a 5-layer stack of MoS2 in AbA BcB CbC BaB AbA stacking, sites lettered from the bottom, anions in capitals; r2SCAN+rVV10 (remark: not checked against measurements); E_VBM(Γ) − E_vac (top side) -5.560 eV; layer 1 character of the valence-band maximum (bottom layer = 1) 2 %; layer 2 character of the valence-band maximum (bottom layer = 1) 15 %; layer 3 character of the valence-band maximum (bottom layer = 1) 35 %; layer 4 character of the valence-band maximum (bottom layer = 1) 38 %; layer 5 character of the valence-band maximum (bottom layer = 1) 10 %
Ag monomer on bare AlN(10-10); HSE06+D3(BJ)//r2SCAN+rVV10 (remark: the same calculation in r2SCAN+rVV10 missed its lab check on metal adatoms); energy of adsorption from the free atom (negative for stable adsorption) -1.564 eV
one Pb atom on a suspended graphene membrane with two adjacent carbon atoms missing, at the saddle point for penetration through the sheet; r2SCAN+rVV10 (remark: the highest hop lies on one face, not in the crossing); distance from the sheet's mid-plane 1.90 Å; QTAIM charge of Pb 0.96 e; Hirshfeld spin population of Pb, N↑ − N↓ 0.00 μ_B; N↑ − N↓ 0 μ_B; nearest-neighbor Pb–C distance 2.48 Å; structural deformation energy of the sheet 0.99 eV
non-crystalline In–Ga–Zn oxide with [In]:[Ga]:[Zn] = 1:3:2, O atom (bonded to 1 Ga and 3 Zn; to 1 Ga and 2 Zn without the defect; 3.53 Å from the defect) at interstitial H (charge +1; as a hydroxyl; nearest metals Zn at 2.2 Å, Zn at 2.4 Å, Ga at 2.4 Å, Zn at 2.5 Å and Zn at 2.5 Å); r²SCAN (remark: not checked against measurements; a learned potential made the glass; without the cell's charged background, about 0.2 eV higher per unit of positive charge; with the core hole its sign may differ); initial-state O 1s core-level binding energy shift relative to the O average in the defect-free film 0.07 eV; ΔEB(O 1s, initial state) with respect to the same site in the defect-free cell 0.71 eV
SiF2CH3* → SiFCH3* + F* on the Si-terminated TaSi2(10-12) surface; harmonic transition-state theory on optB88-vdW//rev-vdW-DF2 (remark: the same calculation in rev-vdW-DF2 missed its lab check on barriers; the saddle has no imaginary mode on a rigid slab); 200 °C forward rate constant, log10(k/s⁻¹) 9.5; 300 °C forward rate constant, log10(k/s⁻¹) 10.1; 400 °C forward rate constant, log10(k/s⁻¹) 10.6
OH-terminated amorphous SiO2 (4.1 OH nm⁻²), reaction O-[C4H12NSi]* + RuCp2 → O-Ru(C5H5)* + [C4H12NSi]C5H5 (RuCp2 = bis(cyclopentadienyl)ruthenium) at a full inhibitor layer of bis(dimethylamino)dimethylsilane (bound by SiMe2(NMe2)2 + H* → SiC4H12N* + C2H7N; 2.1 per nm²), 1.45 nm² periodic slab, gas held at 10 Pa; transition-state theory on rev-vdW-DF2//r2SCAN+rVV10 (remark: not checked against measurements; a higher saddle may lie on the way; from a constrained structure, not a true saddle; one patch of a glass that a learned potential made; the slab has a lower form; with estimated vibrations); log10 of the net rate per site in s⁻¹ at 150 °C, ignoring competing reactions -43.4; log10 of the net rate per site in s⁻¹ at 250 °C, ignoring competing reactions -35.3; log10 of the net rate per site in s⁻¹ at 350 °C, ignoring competing reactions -29.7
the reaction AlHI2* → AlHI* + I* on Al/Ni-terminated NiAl(110); rev-vdW-DF2 (remark: this method puts whole depositions too far uphill); energy of reaction with all species adsorbed separately -0.07 eV
2H-WS2 (space group P63/mmc, #194), Zn interstitial defect; r2SCAN+rVV10 with HSE06 band edges (remark: a lower state may be missing); zero-phonon line energy E_ZPL for capture of a hole by the defect with charge 0 0.87 eV; reorganisation energy λ for hole capture by a centre of charge 0 0.03 eV; PL FWHM (300 K, hole capture, initial charge 0) 0.09 eV
fluorinated beta-Ga2O3(010), 11.6 F/nm², top Ga atom (originally bonded to 3 F and 2 O) carrying 1 acnac (the surface has 1 F fewer; acnac = 4-iminopent-2-en-2-olate), in-plane supercell area: 1.37 nm2; r2SCAN+rVV10 (remark: the surface is metastable, as it has a lower form); Bader charge q of the gallium atom 2.05 e; overall QTAIM (Bader) charge of the ligands -0.44 e; displacement of the Ga atom toward the vacuum 0.01 Å; minimum bond length of the Ga atom to the surface 1.84 Å; number of surface bonds retained by the Ga atom 4
a free-standing (110) film of 6 cation layers cut from tetragonal (P42/nmc) HfO2, indexed on a 3.6 × 3.6 × 5.2 Å cell, with 2 HCl taken up on each face per 26 Å² cell; one-shot HSE06 on r2SCAN+rVV10 orbitals and geometries (remark: not checked against measurements; it may have no barrier to the lower form; only metastable); surface energy per unit area (mean of both faces, relative to the crystal and free HCl at 0 K) 0.1 J m-2; E_rel w.r.t. monoclinic P21/c bulk and HCl(g) at 0 K 188.6 meV per cation
gas-phase EI fragmentation AlF2Br + e⁻ → [AlFBr]⁺ + F + 2e⁻; r2SCAN-D4//ωB97X-D3(BJ) (remark: not checked against measurements); 0 K thermochemical threshold energy 14.61 eV
MgO, vacancy-F pair (V_Mg–F_O), net charge -1 e; r²SCAN; Mg Bader charge (mean of 2 atoms, 4.4 Å from defect centre) 1.66 e; QTAIM charge of a single Mg atom 5.3 Å away from the defect centre 1.66 e